| Compound | Space group | System | Functional | Orientationally averaged effective hole mass (harmonic average) [m0] | Highest spin moment of any atom [μB] | Total energy per atom referenced to zero strain [meV/atom] | Axial stress under uniaxial loading (tensile positive) [GPa] |
|---|---|---|---|---|---|---|---|
| Br1 Cl2 I1 Mn2 | R3m | +1% uniaxial strain parallel to [0001] | rev-vdW-DF2 | 0.662 | 4.430 | 0.064 | 0.211 |